First-principles data

| Formula | expt. | Theory | B_0 [GPa] |
|---|---|---|---|
| galenobismutite (PbBi2S4) | bulk modulus = 51 GPa (galenobismutite, single crystal, third-order Birch-Murnaghan fit to 20.9 GPa, X-ray diffraction under pressure) | optB86b-vdW | 53 |